1. a-InGaZnO4 (low density, 5.53 g/cc), O atom (bonded to 1 In, 1 Ga and 1 Zn; 2.38 Å from the defect) at interstitial H (charge +1; as a hydroxyl; nearest metals Ga at 2.3 Å, Zn at 2.6 Å, Zn at 2.9 Å, Zn at 3.6 Å and Zn at 3.6 Å): LAK on r2SCAN geometries (remark: such values missed their lab check; a learned potential made the glass; includes a lasting rearrangement of the glass) ¹⁷O quadrupole coupling constant (C_Q) 4.89 MHz